Within HSE06 on r²SCAN geometries, a Zn atom (bonded to 5 O at 1.94 to 2.17 Å) in amorphous InGaZnO_x (In/Ga/Zn molar ratio 4/2/3) (melt-quench model no. 5, without defects) (remark: such values missed their lab check; a learned potential made the glass) is found to have a nuclear quadrupole coupling constant C_Q of ⁶⁷Zn of -9.9 MHz.
Within r²SCAN with semicore states, a Zn atom (bonded to 4 O at 1.96 to 2.15 Å) in amorphous InGaZnO_x (In/Ga/Zn molar ratio 1/1/2) (melt-quench model no. 2, without defects) (remark: such values missed their lab check; a learned potential made the glass) is found to have a nuclear quadrupole coupling constant C_Q of ⁶⁷Zn of 19.6 MHz.
A Zn atom (bonded to 5 O; to 4 O without the defect; 2.73 Å from the defect) at interstitial H (charge -1; as a hydroxyl; nearest metals Zn at 2.4 Å, Zn at 2.6 Å, Zn at 2.7 Å, Zn at 2.7 Å and Zn at 2.9 Å) in a-In-Zn-O (cation ratio In:Zn = 1:1) was studied in HSE06 on r²SCAN geometries (remark: such values missed their lab check; a learned potential made the glass; it may ionize in a larger cell; metals trap two of the electrons, and in HSE06 such forms are almost never as stable as charge +1; includes a lasting rearrangement of the glass), where its nuclear quadrupole coupling constant C_Q of ⁶⁷Zn equals 17.3 MHz.
A Zn atom (bonded to 4 O; 2.32 Å from the defect) at an O vacancy (charge +2; the missing O was bonded to 2 Ga and 1 Zn; nearest metals Ga at 1.8 Å, Ga at 2.0 Å, Zn at 2.3 Å, Zn at 3.0 Å and Zn at 3.7 Å) in low-density a-InGaZnO4 (ρ = 5.24 g/cm³) was studied in LAK on r²SCAN geometries (remark: such values missed their lab check; a learned potential made the glass; includes a lasting rearrangement of the glass), where its nuclear quadrupole coupling constant C_Q of ⁶⁷Zn equals -31.1 MHz.
A Zn atom (bonded to 4 O; 3.68 Å from the defect) at an O vacancy (charge 0; the missing O was bonded to 2 In and 1 Ga; nearest metals Ga at 1.6 Å, In at 1.7 Å, In at 2.2 Å, Zn at 2.7 Å and Ga at 2.7 Å) in amorphous InGaZnO_x (In/Ga/Zn molar ratio 1/3/2) was studied in HSE06 on r²SCAN geometries (remark: such values missed their lab check; a learned potential made the glass), where its nuclear quadrupole coupling constant C_Q of ⁶⁷Zn equals -17.2 MHz.
Within r2SCAN, a Zn atom (bonded to 4 O; 3.42 Å from the defect) at an O vacancy holding one H (charge +1; as H on metal; the missing O was bonded to 2 Ga and 2 Zn; nearest metals Ga at 1.9 Å, Zn at 2.1 Å, Zn at 2.5 Å, Ga at 3.0 Å and Zn at 3.1 Å) in amorphous InGaZnO_x (In/Ga/Zn molar ratio 1/3/6) (remark: such values missed their lab check; a learned potential made the glass) is found to have a nuclear quadrupole coupling constant C_Q of ⁶⁷Zn of 21.4 MHz and an EFG tensor asymmetry of 0.88.
A Zn atom (bonded to 4 O at 1.93 to 2.04 Å) (the lower in coupling of 2 such) in a-In-Zn-O (cation ratio In:Zn = 1:3) (melt-quench model no. 4, without defects) was studied in r2SCAN (remark: such values missed their lab check; a learned potential made the glass), where its nuclear quadrupole coupling constant C_Q of ⁶⁷Zn equals 19.2 MHz and its EFG tensor asymmetry equals 0.77.
A Zn atom (bonded to 5 O; 2.77 Å from the defect) at interstitial H (charge +1; as a hydroxyl; nearest metals Zn at 2.4 Å, Zn at 2.4 Å, In at 2.5 Å, Zn at 2.8 Å and In at 2.9 Å) in amorphous InGaZnO_x (In/Ga/Zn molar ratio 5/1/6) was studied in r2SCAN (remark: such values missed their lab check; a learned potential made the glass), where its nuclear quadrupole coupling constant C_Q of ⁶⁷Zn equals 22.1 MHz and its EFG tensor asymmetry equals 0.35.
Within r2SCAN, a Zn atom (neighbours O at 1.90, 1.94, 1.99 and 2.02 Å; nearest metal Zn at 2.95 Å; 2.53 Å from the defect) at interstitial H (charge +1; as a hydroxyl; nearest metals Ga at 2.4 Å, Zn at 2.5 Å, Zn at 2.6 Å, Zn at 3.1 Å and Ga at 3.2 Å) in amorphous InGaZnO_x (In/Ga/Zn molar ratio 5/1/3) (remark: such values missed their lab check; a learned potential made the glass; includes a lasting rearrangement of the glass; the sign means little, as η is near 1) is found to have a nuclear quadrupole coupling constant C_Q of ⁶⁷Zn of -18.5 MHz and an EFG tensor asymmetry of 0.98.
Within HSE06 on r²SCAN geometries, a Zn atom (bonded to 4 O; 2.51 Å from the defect) at interstitial H (charge +1; as a hydroxyl; nearest metals Ga at 2.5 Å, Zn at 2.5 Å, Zn at 2.6 Å, Zn at 2.7 Å and In at 2.8 Å) in amorphous InGaZnO_x (In/Ga/Zn molar ratio 1/1/4) (remark: such values missed their lab check; a learned potential made the glass) is found to have a nuclear quadrupole coupling constant C_Q of ⁶⁷Zn of -19.0 MHz.
Within LAK on r²SCAN geometries, a Zn atom (bonded to 4 O; 3.75 Å from the defect) at interstitial H (charge +1; as a hydroxyl; nearest metals In at 2.6 Å, In at 2.8 Å, Ga at 2.8 Å, In at 2.9 Å and Ga at 3.1 Å) in amorphous InGaZnO_x (In/Ga/Zn molar ratio 2/1/1) (remark: such values missed their lab check; a learned potential made the glass) is found to have a nuclear quadrupole coupling constant C_Q of ⁶⁷Zn of 9.4 MHz.
A Zn atom (bonded to 4 O; 3.24 Å from the defect) at interstitial H (charge +1; as a hydroxyl; nearest metals Zn at 2.3 Å, Zn at 2.4 Å, Zn at 2.5 Å, Zn at 2.7 Å and Zn at 3.0 Å) in a-Ga-Zn-O (cation ratio Ga:Zn = 1:5) was studied in HSE06 on r²SCAN geometries (remark: such values missed their lab check; a learned potential made the glass), where its nuclear quadrupole coupling constant C_Q of ⁶⁷Zn equals 18.5 MHz.
Within LAK on r²SCAN geometries, a Zn atom (bonded to 4 O; 2.68 Å from the defect) at interstitial H (charge +1; as a hydroxyl; nearest metals Ga at 2.3 Å, Ga at 2.3 Å, Zn at 2.7 Å, In at 2.8 Å and Zn at 3.0 Å) in amorphous InGaZnO_x (In/Ga/Zn molar ratio 2/1/2) (remark: such values missed their lab check; a learned potential made the glass) is found to have a nuclear quadrupole coupling constant C_Q of ⁶⁷Zn of 21.7 MHz.
A Zn atom (bonded to 4 O at 1.95 to 2.11 Å) in a-Ga-Zn-O (cation ratio Ga:Zn = 2:1) (melt-quench model no. 2, without defects) was studied in HSE06 on r²SCAN geometries (remark: such values missed their lab check; a learned potential made the glass), where its nuclear quadrupole coupling constant C_Q of ⁶⁷Zn equals 24.3 MHz.
A Zn atom (bonded to 4 O; 3.99 Å from the defect) at an O vacancy (charge +2; the missing O was bonded to 4 Zn; nearest metals Zn at 2.1 Å, Zn at 2.5 Å, Zn at 2.6 Å, Zn at 2.7 Å and Zn at 3.7 Å) in a-In-Zn-O (cation ratio In:Zn = 1:5) was studied in HSE06 on r²SCAN geometries (remark: such values missed their lab check; a learned potential made the glass; includes a lasting rearrangement of the glass), where its nuclear quadrupole coupling constant C_Q of ⁶⁷Zn equals -26.3 MHz.
A Zn atom (bonded to 4 O; 2.94 Å from the defect) at interstitial H (charge +1; as a hydroxyl; nearest metals Zn at 2.4 Å, Zn at 2.4 Å, Zn at 2.5 Å, Ga at 2.6 Å and Ga at 2.7 Å) in a-Ga-Zn-O (cation ratio Ga:Zn = 1:1) was studied in LAK on r²SCAN geometries (remark: such values missed their lab check; a learned potential made the glass; includes a lasting rearrangement of the glass), where its nuclear quadrupole coupling constant C_Q of ⁶⁷Zn equals 20.9 MHz.
Within r2SCAN, a Zn atom (bonded to 4 O; 3.21 Å from the defect) at an O vacancy holding one H (charge +1; as H on metal; the missing O was bonded to 2 In and 1 Ga; nearest metals Ga at 1.8 Å, In at 2.2 Å, In at 2.4 Å, Ga at 3.4 Å and Zn at 3.5 Å) in amorphous InGaZnO_x (In/Ga/Zn molar ratio 3/1/2) (remark: such values missed their lab check; a learned potential made the glass) is found to have a nuclear quadrupole coupling constant C_Q of ⁶⁷Zn of 23.5 MHz and an EFG tensor asymmetry of 0.67.